DFT results

Compound  Space group  Functional  Result
potassium tetrasilicate  No. 2  Boltzmann equation in r2SCAN  proportion of κL due to wave-like phonon tunnelling at 300 K (Boltzmann equation, r2SCAN) 35.47 %; ratio of largest to smallest principal lattice thermal conductivity at 300 K from the phonon Boltzmann equation at the r²SCAN level 3.03; lowest directional κL at 300 K (r2SCAN) 0.71 W/(m·K); average phonon linewidth-to-frequency ratio at 300 K from the Boltzmann transport equation with r2SCAN 5.72 %; directionally averaged lattice thermal conductivity κL at 300 K from the r2SCAN phonon BTE 1.42 W/(m·K)
La2GeTe4  No. 12  r2SCAN+rVV10  bulk modulus K 36 GPa